Simulation summary

quartz (silicon dioxide) (P3₂21), F–P complex (F_O–P_Si), global-minimum configuration found for each charge state
functional: HSE06
remark: not checked against measurements
transition level above the valence band top at a hydrostatic volume change of -1.5% (0/-2): 7.383 eV
transition level above the valence band top at a hydrostatic volume change of +1.5% (0/-2): 7.415 eV
transition level above the valence band top at -2% biaxial strain in the (001) plane (0/-2): 7.380 eV
transition level above the valence band top at +2% biaxial strain in the (001) plane (0/-2): 7.390 eV
transition level above the valence band top at -1% strain under uniaxial stress along [100] in the most favourable orientation (0/-2): 7.395 eV
transition level above the valence band top at +1% strain under uniaxial stress along [100] in the most favourable orientation (0/-2): 7.376 eV

isolated Na atom on a suspended pristine 1T-HfS₂ monolayer
functional: r2SCAN+rVV10
remark: this method missed its lab check
binding energy (at its deepest site, against the free atom, positive if bound): 2.40 eV
energy relative to bulk Na (at its deepest site): -1.27 eV

bare W(110) substrate, ordered monolayer of the amine C10H6F17N (R-NH2 → RNH2*, R = 1H,1H,2H,2H-perfluorodecyl), areal density 2.83 nm⁻², 1-molecule supercell
functional: r2SCAN+rVV10 on rev-vdW-DF2 geometries
remark: not checked against measurements
reaction energy per molecule (from the uncoated surface and the gas, negative if favourable): -2.25 eV
work function of the uncoated surface: 5.03 eV

MgCl₂ bulk phase (R-3m), etch reaction MgCl2(s) + 2 pyridine(g) → MgCl2(py)2(g) (py = pyridine)
functional: HSE06-D3(BJ)//r2SCAN+rVV10
remark: only r2SCAN+rVV10 has a lab check's verdict
overall reaction energy per atom removed: 0.08 eV

the Σ17 (223)[1-10] symmetric tilt grain boundary in diamond-cubic C
functional: PBEsol
remark: not checked against measurements; a lower structure may exist; may not be converged
work of separation: 7.91 J/m²

gaseous Co(SiH3), name: (silyl)cobalt
functional: ωB97M-V without VV10//ωB97X-D3(BJ)
dipole moment: 3.33 D

hexagonal InN (indium(III) nitride) (P6₃mc), (0001) intrinsic stacking fault with ...ABABCBCB... stacking, n-type, carrier concentration 10×10²⁰ cm⁻³
functional: HSE06 on r2SCAN geometries
remark: not checked against measurements; the cell has little or no gap
fault energy: 43.6 mJ/m²

tetragonal HfSiO₄ (hafnium orthosilicate) (I4₁/amd), P substitutional on Si, M_tot = 0 μ_B at q = +1, M_tot = 1 μ_B at q = 0
functional: HISS
remark: one charge is never the lowest (negative U); the carrier changes its orbital on the way; from an extrapolated curve; such barriers missed their lab check, and real ones can be far lower
classical capture barrier from the configuration-coordinate curves (electron capture at charge +1): 0.57 eV
Marcus capture barrier (electron capture at charge +1): 0.55 eV
Marcus capture barrier (hole capture at charge 0): 1.27 eV

amorphous InGaZnO4 (cooled at 3 K/ps), Ga atom (neighbours O at 1.83, 1.84, 1.85 and 1.86 Å; nearest metal Zn at 2.90 Å), defect-free, quenched sample 7
functional: r2SCAN
remark: not checked against measurements; a learned potential made the glass
initial-state Ga 1s binding-energy shift (relative to its element's mean in the defect-free film): -0.33 eV

bare Si(100) p(2×2) surface with tilted dimers, surface Si atom (bonded to 3 Si, and to O of the adsorbate; 0.3 Å below the adsorbate-free surface's top heavy atom) beside reacted SiMe3(OH) (split into C3H9Si (on Si) and OH (on Si)), coverage = 0.85/nm2
functional: HSE06 ΔSCF on r2SCAN+rVV10 geometries
remark: its lab check passed, but had no case like this; other products may be lower
core-level Si 2p3/2 binding energy (from the vacuum level of the adsorbate-free surface, calibrated to one measured line): 105.04 eV
core-level Si 2p3/2 binding-energy shift (relative to the substrate's own line): 0.74 eV

an isolated pair of neutral C and La atoms, lowest electronic state found, head-on collision, by centre-of-mass energy
functional: scalar-relativistic Hartree-Fock
remark: not checked against measurements
distance of closest approach (at 1000 eV): 0.4403 Å
distance of closest approach (at 3000 eV): 0.2804 Å

gaseous SeO2Cl2⁺, doublet, cation of: dichlorodioxoselenium
functional: ωB97X-D3(BJ)
shortest Se-O distance (center to ligand): 1.570 Å
longest Se-O distance (center to ligand): 1.722 Å
Se-Cl distance (center to ligand): 2.061 Å
Cl-Se-Cl angle: 105 degrees
smallest Cl-Se-O angle: 105 degrees
largest Cl-Se-O angle: 117 degrees

aqueous cleavage of the Si-O bond of Si(C2H5)(OH)2-OSiH3 (a cluster model of a low-k film or a silane's monolayer) by H3PO4, associative attack at 1 molar etchant, with 3 more water molecules included explicitly
functional: ωB97M-V/C-PCM//B3LYP-D4
remark: this method missed its lab check
Gibbs energy barrier at 25 °C (largest rise from the reactants or any minimum reached first): 85.5 kJ/mol
log10 of the Eyring rate per bond in s⁻¹ (25 °C, 1 mol/L of etchant): -2.2

unsaturated bond on a Si atom bonded to three other Si atoms, close to the interface of HfO₂ on Si(001), 0.7 Å into the Si from interface 2, the lower (001) face of Si against HfO2, total charge 0, reaction: Si• + NH3 → Si-NH2 + H
functional: HSE06
remark: one path at one site in one model; the released atom ends up bonded, not free; not checked against measurements
energy of the initial state relative to the neutral dangling bond alone and NH3 in the gas: -0.49 eV
energy of the final state relative to the neutral dangling bond alone and NH3 in the gas: -0.57 eV

the gas-phase ion-pair formation e⁻ + WO2H(OiPr) → WO2H⁻ + OiPr⁺ (rearranged) + e⁻
functional: ωB97M-V//ωB97X-D3(BJ)
remark: not checked against measurements; a ground state's spin is unsure; spin-contaminated
thermochemical threshold energy at 0 K: 8.48 eV

Pt/a-SiO₂/Pt junction with (111)-oriented electrodes, O atom (bonded to 1 Si at 1.59 Å and 1 Pt at 2.00 Å with an angle of 132°; 1.8 Å into the amorphous SiO2 from the electrode's outer plane) in a stack
functional: r2SCAN ΔSCF
remark: atoms' shifts narrowly missed their lab check; one small model of the interface; the stack has a lower, rebuilt form; the oxide's binding energies are probably too high
core-level O 1s binding energy (from the Fermi level, calibrated to one measured line): 529.41 eV

isolated neutral Nb–Tc atom pair, lowest state found, head-on (180° c.m. scattering), c.m. energies
functional: scalar-relativistic ωB97M-V
remark: not checked against measurements
distance of closest approach (at 1 eV): 1.592 Å
distance of closest approach (at 3 eV): 1.549 Å
distance of closest approach (at 10 eV): 1.453 Å
distance of closest approach (at 30 eV): 1.310 Å
distance of closest approach (at 100 eV): 1.104 Å
distance of closest approach (at 300 eV): 0.901 Å

adsorbed CHCHCHCHCH on Rh(111)
functional: optB88-vdW//rev-vdW-DF2
remark: the same calculation in rev-vdW-DF2 missed its lab check
formation energy (against CH4(g) and H2(g)): 4.13 eV

clean copper (111) surface, reaction [C6H6N]* + SiH2I2 → I* + [C6H6N]SiH2I at a full inhibitor layer of aniline (bound by aniline → C6H6N* + ½ H2; 5.4 per nm²), less one molecule per cell,, 1.48 nm² slab cell, gas phase at 10 Pa
functional: transition-state theory on rev-vdW-DF2//r2SCAN+rVV10
remark: not checked against measurements; from a constrained structure, not a true saddle; the top may be a constrained point on the way into the layer; with estimated vibrations
Arrhenius activation energy of the reaction from the adsorbed state (400 °C): 1.06 eV
log10 of the rate constant of the reaction from the adsorbed state in s⁻¹ (400 °C): 6.2
log10 of the reverse rate constant in s⁻¹ (400 °C): -7.9
log10 of the reaction probability per collision (400 °C): -9.1

aqueous cleavage of the Si-H bond of Si-H at a corner of a ten-atom cage cut from silicon and capped with H, as on a (111) face (a cluster model of silicon) by water, extra explicit H2O: 3, medium: pure water, mechanism: associative
functional: PBE0-D3(BJ)/SMD//B3LYP-D4
remark: this method missed its lab check; in ωB97M-V/SMD it lies below a neighboring minimum, so is no barrier from that side
Gibbs energy of the first transition state relative to the separated reactants (Si-O forms and 2 H transfers, 25 °C): 106.2 kJ/mol

gas-phase EI fragmentation TiCl₃(OSiH₃) + e⁻ → [TiCl₂(OSiH₃)]⁺ + Cl + 2e⁻
functional: ωB97M-V//ωB97X-D3(BJ)
remark: not checked against measurements
thermochemical threshold energy at 0 K: 12.25 eV

gaseous MoCl2(CO)2⁺, doublet, cation of: dicarbonyldichloromolybdenum
functional: ωB97X-D3(BJ)
Mo-Cl distance (center to ligand): 2.181 Å
Mo-C distance (center to ligand): 2.059 Å
C-Mo-C angle: 96 degrees
smallest C-Mo-Cl angle: 107 degrees
largest C-Mo-Cl angle: 108 degrees
Cl-Mo-Cl angle: 126 degrees

gaseous TiF2(NMe2), name: (dimethylamido)difluorotitanium
functional: ωB97X-D3(BJ)
zero-point energy: 2.351 eV

the reaction TiCl4* → TiCl3* + Cl* on Si-terminated C54-TiSi2(111) precovered with 5.9 Cl per nm², 1.36 nm² cell
functional: harmonic transition-state theory on r2SCAN+rVV10//rev-vdW-DF2
remark: the same calculation in rev-vdW-DF2 missed its lab check on clean surfaces' barriers; the surface itself rearranges; may be too fast, as any rise to the separated fragments isn't counted
log10 of the reaction probability per collision from the gas (300 °C, if the layer doesn't block it): -5.4